DFT (r2SCAN) gives YSn2 (#63) a single-axis rms displacement u_rms (Y, 0 K) of 0.040 Å and a single-axis rms displacement u_rms (Sn, 0 K) of 0.040 Å.
DFT (r2SCAN) gives alpha-MgPd3 a single-axis rms displacement u_rms (Mg, 0 K) of 0.056 Å and a single-axis rms displacement u_rms (Pd, 0 K) of 0.037 Å.